orthorhombic DyGe₂Ni in Cmcm, #63
functional: r2SCAN meta-GGA
average Bader volume per Dy atom: 16.7 Å^3
average Bader volume per Ni atom: 14.2 Å^3
average Bader volume per Ge atom: 19.5 Å^3

trigonal BaCl₆CrK in P3̄1c, #163
functional: HSE06 hybrid DFT
computed E_gap: 4.07 eV